CuRb2Cl3 [#62] by r2SCAN+SOC => hole-band spin splitting 0.00 meV, valence-band spin-splitting coefficient α 0.00 eV Å, spin-orbit-induced spin splitting in the conduction band 0.00 meV, spin-splitting parameter α of the conduction band 0.00 eV Å
AcBa2TlF8 [#119] by r2SCAN+SOC => hole-band spin splitting 4 meV, spin-orbit-induced spin splitting in the conduction band 34 meV
PdSr2O4 [#55] by r2SCAN+SOC => hole-band spin splitting 0.00 meV, valence-band spin-splitting coefficient α 0.00 eV Å, spin-orbit-induced spin splitting in the conduction band 0.00 meV, spin-splitting parameter α of the conduction band 0.00 eV Å
CdB3O3(OH)5·H2O [#2] by r2SCAN+SOC => hole-band spin splitting 0.00 meV, valence-band spin-splitting coefficient α 0.00 eV Å, spin-orbit-induced spin splitting in the conduction band 0.00 meV, spin-splitting parameter α of the conduction band 0.00 eV Å